Computed values

Compound	Case	Theory	Remark	Log10 of the uptake rate on Cu(111) over that on SiO2 (250 °C)	Log10 of the uptake rate on Cu(111) over that on SiO2 (400 °C)	Log10 of the uptake rate on Cu(111) over that on SiO2 (550 °C)
bare Cu(111) surface relative to amorphous SiO2 with 4.1 OH nm⁻²	initial uptake of MoCl5 after the inhibitor acetylacetone (enol) (100 Pa; a full layer wherever it stays), precursor pressure of 10 Pa	transition-state theory on optB88-vdW//r2SCAN+rVV10 (no better than guessing on published processes)	r2SCAN+rVV10 missed its lab check on sticking probabilities; first steps on ideal surfaces, not a film's selectivity; one patch of a glass that a learned potential made; the slab has a lower form; this approach missed its lab check on selectivity; uptake on Cu(111) may be too high; uptake on SiO2 may be too low	0.0	0.4	0.3